Computed values

Zr₄Ir₃PtGa₂Al₂ [Imm2, #44] / SOGGA (remark: doubtful: it includes the strain energy of another functional's geometry) / ΔE_mix vs. P-6m2 Zr₂Pt₂GaAl and P-6m2 Zr₂Ir₂GaAl: -11.86 meV per atom